Compound, Space group, Functional, Result
yttrium calcium oxoborate, Cm, DFT (r2SCAN), hole effective mass along the b axis 2.5 m_e; hole eff. mass (15° from [101]) 2.9 m_e; hole eff. mass (28° from [10−1]) 21 m_e
As1 Ba2 Mg1 Sb1, Cmc2_1, r²SCAN+rVV10, "m*_h,a 0.45 m_e; hole effective mass along the b axis 0.77 m_e; c-axis hole effective mass 1.0 m_e"
Ag1 F6 Ge1, C2/m, r²SCAN+rVV10, hole effective mass along the b axis 1.3 m_e; effective mass of holes at 2° to the c-axis 3.3 m_e
ordered Hg0.2Cd0.8F2, R-3m, DFT (r2SCAN), basal-plane hole effective mass 2.9 m_e